Simulation summary

DFT (r2SCAN) gives phosphorus substituting for silicon in WSi2 in No. 139 a relaxation volume V_rel calculated with a supercell of 225 lattice sites of -0.6 Å3, a shortest defect–W distance of 2.56 Å and a net atomic charge of the P defect atom from Bader analysis of -0.79 e.
DFT (r2SCAN) predicts that an ordered alloy with Mg substituting for 1 of 8 Al atoms in AlN in No. 186 (wurtzite phase, neutral Al7MgN8 cell with P3m1 symmetry, sheared on the (10-10) plane in the [-12-10] direction, all other stresses relaxed to zero) has a normal strain εn across the shear plane at γ = 1.4% of 0.0 %, a normal strain εn across the shear plane at γ = 3.5% of 0.1 %, a normal strain εn across the shear plane at γ = 7% of 0.4 %, a normal strain εn across the shear plane at γ = 10.5% of 0.9 %, a normal strain εn across the shear plane at γ = 14% of 1.4 % and a normal strain εn across the shear plane at γ = 17.5% of 2.0 %.
r2SCAN+rVV10 gives the band of the bend of SiH bonded to C and two Si (the lower in wavenumber of 2 such; one mode per cell) at the reacting site after the step SiH4(g) → SiH3* + H* (at the two atoms of one dimer (bare Si and bare C)) on silicon (001) (clean, 2x1 reconstruction) (lateral cell size 2.4 nm²) (remark: the structure has an imaginary mode, so may not be a minimum; the product may have lower forms) a wave number (harmonic) of 607 cm⁻¹ and a vibrational wavenumber in the harmonic approximation with hydrogen exchanged for deuterium of 465 cm⁻¹.
r2SCAN+rVV10 gives MeOH adsorbed on bare rutile TiO2(110) (non-dissociative adsorption, θ = 0.87 nm⁻²) a surface deformation energy of 0.30 eV, a distortion energy of the adsorbate, E_dist,ads of 0.04 eV, an interaction term of the adsorption energy, with adsorbate and surface in their deformed geometries of -1.72 eV, a non-local dispersion part of the adsorption energy of -0.24 eV, an adsorption-induced change in zero-point energy of 0.08 eV and a highest-frequency harmonic mode of the adsorbate of 3306 cm⁻¹.
r2SCAN+rVV10//rev-vdW-DF2 gives the reaction CH3NHCH* → CH3NHC* + H* on W(110) (remark: not checked against measurements) a reaction energy relative to isolated adsorbed species, without coadsorbate interactions of -0.74 eV.
PBE0-D3(BJ) predicts that the gas-phase reaction ZnCl(NHMe) → ZnCl + NHMe has a d_reactant(Zn-N), leaving ligand of 1.794 Å, a total Wiberg-Mayer bond order to the leaving ligand of 0.57, a relaxed force constant (1/compliance constant) of the scissile bond of 313 N/m, a net charge on the dissociating ligand in the undissociated reactant from Bader analysis of -0.49 e and a bond snapping energy (electronic, unrelaxed fragments) of 306 kJ/mol.
harmonic transition-state theory on r2SCAN+rVV10//rev-vdW-DF2 gives the reaction Ru(C2H5)Cp(CO)2* + O* → Ru(cyclo[CCHCHCHCH])(C2H5)(CO)2* + OH* on Ru(0001) (remark: the same calculation in rev-vdW-DF2 missed its lab check on barriers; a ligand is bound by another atom than usual) a common logarithm of the rate constant of the back reaction in s⁻¹ per site, at 300 °C and unit coverages of -6.3.
ωB97M-V/SMD//B3LYP-D4 predicts that H3PO4-promoted Si–N hydrolysis of the silicon nitride model cluster Si(OH)3-NHSi(OH)3 in water (associative attack at 1 molar etchant, with 3 more water molecules included explicitly) (remark: this method missed its lab check; ωB97M-V's Si-N barriers are far below those from measured etch rates) has a largest free energy barrier at 25 °C measured from the reactants or any preceding minimum of 45.1 kJ/mol, a common logarithm of the transition-state theory (TST) rate per bond per second in 1 molar etchant at 25 °C of 4.9 and a log_10 of the second-order transition-state theory rate constant per bond in M⁻¹ s⁻¹ (25 °C, dilute limit) of 4.9.